First-principles data

cristobalite-like germanium diselenide [I$\bar{4}$2d], platinum incorporated on the germanium sublattice; r2SCAN+rVV10; shortest Pt–Se bond length, q = +1: 2.38 Å; distance of the Pt atom from the lattice site, charge +1: 0.21 Å; shortest Pt–Se bond length, q = -1: 2.43 Å; distance of the Pt atom from the lattice site, charge -1: 0.25 Å; shortest Pt–Se bond length, q = -2: 2.45 Å; distance of the Pt atom from the lattice site, charge -2: 0.05 Å